Q: What does r2SCAN+D3(BJ) give for monoclinic RbZn2I5 in C2?
A: The calculated energy gap is 3.56 eV.